Simulation summary

calcium hexafluorotitanate (#12), (010) slab, 11.6 Å thin film by r2SCAN meta-GGA -> ionization potential 9.16 eV
Sr₁₀Si₁₀O (#12), neutral nitrogen interstitial, 42-atom supercell, referenced to the pure elements by r2SCAN meta-GGA -> defect formation energy -1.25 eV
In5AlAs6 (R3), neutral Al-on-In antisite (site 1 of 3), 24-atom cell by r2SCAN+rVV10 -> calculated widest gap near the Fermi level 0.617 eV, calculated gap between filled and empty levels 0.617 eV
PtNi3CuAl3 (P4mm), Rh substituting for Pt, 1 in 4 by DFT (PBEsol) -> density of states within about 0.4 eV of the Fermi level 0.438 states/eV per atom